Formula; Space group; System; Method; Remark; Surface energy [J/m2]
ErPtSi (210); No. 62; -; r2SCAN meta-GGA; -; 1.56
Mg7Ta16VO48 (010); No. 69; -; r2SCAN meta-GGA; may be polar; 1.24
K2SnO3 (potassium stannate); No. 62; (110) facet; r2SCAN meta-GGA; -; 0.64
Zr4ReO3(PO4)(P2O7)3 (010); No. 1; -; r2SCAN meta-GGA; -; 0.79
Hf15NbO32 (1-20); No. 1; -; r2SCAN meta-GGA; -; 1.37
MgCd3S4; P-43m; (310) surface; r2SCAN meta-GGA; perhaps lowered by a distortion; 0.67
C2H6N4S2 (2,5-dithiobiurea); No. 15; (100) facet; r²SCAN+rVV10; -; 0.26
Tb2Ir2In (101); No. 15; -; r2SCAN meta-GGA; -; 1.16
AgMg15Si16O48 (111); No. 35; -; r2SCAN meta-GGA; may be polar; 0.89
Bi2GeTe4; R-3m; (0001) surface; r²SCAN+rVV10; -; 0.15
SrPdGe3 (101); No. 107; -; r2SCAN meta-GGA; -; 0.88
Cd7ZnTe8 (110); No. 216; -; r2SCAN meta-GGA; -; 0.27